DFT results

1. ZnC2Se2 [Pc], at 8 GPa: DFT (PBEsol) lattice parameter along the a axis 4.849 Å, length of lattice vector b 4.338 Å, c lattice constant 6.678 Å, calculated density 6.025 g/cc, mean nearest-neighbour distance 1.795 Å, minimum distance from Se to its nearest neighbors 1.900 Å
2. Sc4InN5 [R-3m], +1.5% biaxial strain in the (0001) plane, other dimensions held: DFT (PBEsol) direction-averaged in-plane stress σ_ip (positive for tension) 7.371 GPa
3. Sc2GaAl3N6 [Cm, monoclinic]: revTPSS calculated lowest direct bandgap 2.998 eV
4. ordered Cd0.2Zn0.8S [R3m, rhombohedral], +3% shear strain between [0001] and [1-100]: PET-MAD-S 1.6 (machine-learned potential) energy relative to the unstrained structure 1.244 meV per atom, stress in shear 0.663 GPa
5. GeSi2 [P-3m1, trigonal], +2.4% biaxial strain in the (0001) plane: PBE0 calculated lowest direct bandgap 2.028 eV
6. ordered GaAs0.75P0.25 [P-43m, cubic]: PBE+D3(BJ) isotropic Poisson ratio (VRH) 0.233, H_V (empirical estimate) 6.927 GPa, longitudinal wave velocity of the polycrystalline aggregate 5.160 km s⁻¹, speed of sound (shear waves, polycrystal) 3.043 km s⁻¹, elastic Debye temperature θ_D 356.1 K
7. CoCuAl2 [P4/mmm, tetragonal], +0.75% uniaxial strain along [100]: DFT (PBE) net magnetization 0.12 μ_B/atom
8. Nb3MoCo8 [P-4m2], at 6 GPa: DFT-LDA (remark: doubtful: a missing or small moment may come from starting with too little spin, or none) density of states within about 0.4 eV of the Fermi energy 1.612 states/eV per atom
9. Mn3O4 (manganomanganic oxide) [Fd-3m, cubic]: DFT-LDA density of states within about 0.4 eV of the Fermi energy 0.586 states/eV per atom, spin polarization near E_F -78.99 %, highest spin moment of any atom 3.935 μB [experiment: Mn3O4 (hausmannite, I41/amd): ordered moment = 3.17 μB (for Mn, 29 K, octahedral B' site)]
10. Pd2BiSn [P-6m2, hexagonal]: PET-OMAD-S (machine-learned potential) (remark: without LO-TO splitting) highest Γ-point phonon frequency 199 1/cm
11. ordered HgSe0.2Te0.8 [R3m, rhombohedral]: DFT (PBE) (remark: doubtful: it includes the strain energy of another functional's geometry) heat of formation -0.15 eV/atom
12. SnGeSeTe [R3m], +1% biaxial strain in the (11-20) plane, other dimensions held: DFT (PBE) mean nearest-neighbour distance 2.868 Å, minimum distance from Se to its nearest neighbors 2.865 Å, distance from Se to its farthest first-shell neighbor 3.172 Å
13. half-Heusler HfNiSi, at 16 GPa: DFT (PBE) (remark: doubtful) relative permittivity ε_r (electronic contribution, averaged over directions) 19.22, orientationally averaged refractive index in the long-wavelength limit 4.384
14. AuAgAl4 [Cccm, orthorhombic]: DFT (PBE) (remark: doubtful: it includes the strain energy of another functional's geometry) heat of formation -0.11 eV/atom
15. ordered Hg0.75Zn0.25Te [P-4m2, tetragonal], -1.2% biaxial strain in the (001) plane: DFT-LDA energy relative to the unstrained structure 1.431 meV per atom, direction-averaged in-plane stress σ_ip (positive for tension) -0.591 GPa
16. K6IrCrF12 [R-3m, rhombohedral], at 2 GPa: DFT (PBE) volumetric strain -4.619 %